Calculations on MoRuP (P-62m) with GGA-PBE yield a volume of 13.7 A^3/atom.